Crystal; Symmetry; Method; ΔE_f [eV per atom]
Cu8GeSi3O16; C222, No. 21; r2SCAN+U; -1.63